Within r2SCAN+U, triclinic Ca₂Cr₃O₈ (space group P-1) is found to have a ⟨q_Bader⟩(Ca) of 1.62 e, a ⟨q_Bader⟩(Cr) of 2.06 e and a ⟨q_Bader⟩(O) of -1.18 e.
Within DFT (r2SCAN), orthorhombic MgAg₇Zn₅ (space group Imm2) is found to have a ⟨q_Bader⟩(Mg) of 1.57 e, a ⟨q_Bader⟩(Ag) of -0.32 e and a ⟨q_Bader⟩(Zn) of 0.13 e.
Within DFT (r2SCAN), Ca4Ta6O19 (space group I23) is found to have a ⟨q_Bader⟩(Ca) of 1.66 e, a ⟨q_Bader⟩(Ta) of 3.03 e and a ⟨q_Bader⟩(O) of -1.31 e.
tetragonal Cu₂MgI₄ (space group P-42m) was studied in r2SCAN+rVV10, where its ⟨q_Bader⟩(Cu) equals 0.38 e, its ⟨q_Bader⟩(Mg) equals 1.64 e and its ⟨q_Bader⟩(I) equals -0.60 e.